DFT results

Task: estimate the DFT-r2SCAN result for a (110) slab of BaInMgSr in F$\bar{4}$3m (8.8-Å-thick slab).
Answer: mean nearest-neighbor separation 3.544 angstrom, film thickness t from the outermost nuclear positions 6.250 angstrom and minimum interatomic distance 3.454 angstrom

Task: estimate the DFT-PBEsol result for a (100) slab of Ag$_{5}$InSr (ca. 7 Å thick, outermost silver exchanged for lithium).
Answer: mean nearest-neighbor separation 2.785 angstrom, distance between the outermost atomic planes 6.560 angstrom and minimum distance d$_{min}$ from a substitution site to any atom in the rest of the slab 2.721 angstrom

Task: estimate the DFT-HSE06 result for a (11$\bar{2}$0) slab of CdS in R3m (4.1-Å-thick slab).
Answer: mean nearest-neighbor separation 2.459 angstrom, film thickness t from the outermost nuclear positions 2.454 angstrom and minimum interatomic distance 2.458 angstrom

Q: What does DFT-PBEsol give for a (100) slab of Co$_{3}$W in I4/mmm (8.9-Å-thick slab)?
A: The mean nearest-neighbor separation is 2.451 angstrom, the film thickness t from the outermost nuclear positions is 7.047 angstrom and the minimum interatomic distance is 2.409 angstrom.

Task: estimate the DFT-HSE06 result for the (100) surface of Rb4OBr2 in I4/mmm (13.5 Å film).
Answer: mean nearest-neighbor separation 2.934 angstrom, film thickness t from the outermost nuclear positions 11.60 angstrom and minimum interatomic distance 2.629 angstrom

Q: What does DFT-r2SCAN give for a (100) slab of Ge$_{2}$LaNiRu in I$\bar{4}$m2 (8.1-Å-thick slab)?
A: The mean nearest-neighbor separation is 2.485 angstrom, the film thickness t from the outermost nuclear positions is 6.556 angstrom and the minimum interatomic distance is 2.272 angstrom.

Task: estimate the DFT-r2SCAN result for a (110) slab of Pd$_{2}$RhV$_{2}$ in I4/mmm (3.8-Å-thick slab).
Answer: mean nearest-neighbor separation 2.483 angstrom, film thickness t from the outermost nuclear positions 2.837 angstrom and minimum interatomic distance 2.422 angstrom

Task: estimate the DFT-HSE06 result for a (100) slab of CdMgS$_{3}$Zn in Imm2 (7.9-Å-thick slab).
Answer: mean nearest-neighbor separation 2.373 angstrom, film thickness t from the outermost nuclear positions 6.345 angstrom and minimum interatomic distance 2.296 angstrom

Q: What does r²SCAN+rVV10 give for an isolated sheet of Ge$_{2}$Te$_{3}$ in P$\bar{3}$1m (number of layers: 2)?
A: The mean nearest-neighbor separation is 2.612 angstrom, the distance between the outermost atomic planes is 10.88 angstrom and the average interlayer spacing is 7.094 angstrom.

Task: estimate the DFT-r2SCAN result for a (110) slab of AlCoHfRu in F$\bar{4}$3m (4.3-Å-thick slab).
Answer: mean nearest-neighbor separation 2.501 angstrom, film thickness t from the outermost nuclear positions 2.327 angstrom and minimum interatomic distance 2.468 angstrom

Task: estimate the DFT-r2SCAN result for the (010) surface of Ir2NiCu2Al5 in Amm2 (6.3 Å film).
Answer: mean nearest-neighbor separation 2.498 angstrom, film thickness t from the outermost nuclear positions 4.445 angstrom and minimum interatomic distance 2.422 angstrom

Task: estimate the DFT-PBEsol result for a (001) slab of Ba$_{4}$PPt (thickness ≈ 10 Å, indices referred to the ordered cell, Au substituted for the outermost Pt).
Answer: mean nearest-neighbor separation 3.071 angstrom, distance between the outermost atomic planes 6.821 angstrom and minimum distance d$_{min}$ from a substitution site to any atom in the rest of the slab 3.155 angstrom

Task: estimate the DFT-r2SCAN result for a (110) slab of AlAu$_{2}$Pd$_{2}$ in I4/mmm (8.2-Å-thick slab).
Answer: mean nearest-neighbor separation 2.652 angstrom, film thickness t from the outermost nuclear positions 6.355 angstrom and minimum interatomic distance 2.482 angstrom

Q: What does DFT-HSE06 give for a (010) slab of Al$_{3}$As$_{3}$Ga$_{3}$PSb$_{2}$ in Cm (18.4-Å-thick slab)?
A: The mean nearest-neighbor separation is 2.450 angstrom, the film thickness t from the outermost nuclear positions is 17.25 angstrom and the minimum interatomic distance is 2.343 angstrom.

Q: What does DFT-PBEsol give for a (001) slab of MgSrZn (thickness ≈ 8 Å, indices referred to the ordered cell, Ba substituted for the outermost Sr)?
A: The mean nearest-neighbor separation is 3.037 angstrom, the distance between the outermost atomic planes is 5.875 angstrom and the minimum distance d$_{min}$ from a substitution site to any atom in the rest of the slab is 3.424 angstrom.

Task: estimate the DFT-PBEsol result for a (001) slab of NbPt$_{3}$Rh (~8 Å thick ({110} of the parent tetragonal lattice), outermost Nb replaced by Ti).
Answer: mean nearest-neighbor separation 2.616 angstrom, distance between the outermost atomic planes 5.672 angstrom and minimum distance d$_{min}$ from a substitution site to any atom in the rest of the slab 2.560 angstrom

Q: What does DFT-HSE06 give for a (010) slab of CdHg$_{2}$Te$_{5}$Zn$_{2}$ in R3m (4.5-Å-thick slab)?
A: The mean nearest-neighbor separation is 2.657 angstrom, the film thickness t from the outermost nuclear positions is 2.932 angstrom and the minimum interatomic distance is 2.582 angstrom.

Task: estimate the DFT-PBEsol result for a (110) film of Sn (about 8 Å thick, with Si for the outermost Sn).
Answer: mean nearest-neighbor separation 2.906 angstrom, distance between the outermost atomic planes 6.764 angstrom and minimum distance d$_{min}$ from a substitution site to any atom in the rest of the slab 2.686 angstrom

Task: estimate the DFT-r2SCAN result for a (11$\bar{2}$0) slab of LiPbYb in P$\bar{6}$m2 (7.3-Å-thick slab).
Answer: mean nearest-neighbor separation 2.919 angstrom, film thickness t from the outermost nuclear positions 5.693 angstrom and minimum interatomic distance 2.716 angstrom

Q: What does DFT-PBEsol give for a (001) slab of Au$_{8}$SnZn$_{2}$ in C2/m (12.8-Å-thick slab)?
A: The mean nearest-neighbor separation is 2.657 angstrom, the film thickness t from the outermost nuclear positions is 11.58 angstrom and the minimum interatomic distance is 2.561 angstrom.

Task: estimate the r²SCAN+D3(BJ) result for an isolated sheet of ordered In$_{0.75}$Ga$_{0.25}$Se in Pm (number of layers: 2).
Answer: mean nearest-neighbor separation 2.571 angstrom, distance between the outermost atomic planes 13.66 angstrom and average interlayer spacing 8.351 angstrom

Q: What does HSE06+D3 give for an isolated sheet of Br$_{2}$FY in Immm (number of layers: 4)?
A: The mean nearest-neighbor separation is 2.481 angstrom, the distance between the outermost atomic planes is 24.04 angstrom and the average interlayer spacing is 6.733 angstrom.

Q: What does DFT-r2SCAN give for the (100) surface of Ti4NbN4 in I4/m (13.3 Å film)?
A: The mean nearest-neighbor separation is 2.036 angstrom, the film thickness t from the outermost nuclear positions is 12.70 angstrom and the minimum interatomic distance is 1.916 angstrom.

Task: estimate the DFT-HSE06 result for the (010) surface of Zn2SiF8 in C2/m (9.7 Å film).
Answer: mean nearest-neighbor separation 1.779 angstrom, film thickness t from the outermost nuclear positions 8.773 angstrom and minimum interatomic distance 1.612 angstrom

Task: estimate the DFT-r2SCAN result for the (11-20) surface of PdSnSe2 in R-3m (7.9 Å film).
Answer: mean nearest-neighbor separation 2.598 angstrom, film thickness t from the outermost nuclear positions 5.987 angstrom and minimum interatomic distance 2.548 angstrom

Task: estimate the DFT-HSE06 result for the (010) surface of Cd4S3Te in Cm (8.5 Å film).
Answer: mean nearest-neighbor separation 2.526 angstrom, film thickness t from the outermost nuclear positions 7.603 angstrom and minimum interatomic distance 2.444 angstrom

Q: What does DFT-r2SCAN give for a (10$\bar{1}$0) slab of Al$_{4}$NiPt$_{2}$ in R$\bar{3}$m (3.6-Å-thick slab)?
A: The mean nearest-neighbor separation is 2.418 angstrom, the film thickness t from the outermost nuclear positions is 2.607 angstrom and the minimum interatomic distance is 2.334 angstrom.

Task: estimate the DFT-PBEsol result for a (110) film of TbPd2Sn (about 10 Å thick, with Pb for the outermost Sn).
Answer: mean nearest-neighbor separation 2.808 angstrom, distance between the outermost atomic planes 7.673 angstrom and minimum distance d$_{min}$ from a substitution site to any atom in the rest of the slab 2.887 angstrom

Q: What does DFT-HSE06 give for the (010) surface of NbVO5 in P21/m (9.2 Å film)?
A: The mean nearest-neighbor separation is 1.737 angstrom, the film thickness t from the outermost nuclear positions is 8.381 angstrom and the minimum interatomic distance is 1.554 angstrom.

Task: estimate the DFT-PBEsol result for a (110) slab of Fe$_{5}$NbV$_{4}$ in P4/mmm (4.0-Å-thick slab) (remark: doubtful).
Answer: mean nearest-neighbor separation 2.332 angstrom, film thickness t from the outermost nuclear positions 2.304 angstrom and minimum interatomic distance 2.295 angstrom

Task: estimate the DFT-PBEsol result for a (110) slab of L10 FeNi in P4/mmm (8.7-Å-thick slab).
Answer: mean nearest-neighbor separation 2.449 angstrom, film thickness t from the outermost nuclear positions 7.014 angstrom and minimum interatomic distance 2.430 angstrom

Task: estimate the DFT-HSE06 result for a (010) slab of CuGaSe$_{3}$Zn in Cm (4.0-Å-thick slab).
Answer: mean nearest-neighbor separation 2.354 angstrom, film thickness t from the outermost nuclear positions 2.648 angstrom and minimum interatomic distance 2.331 angstrom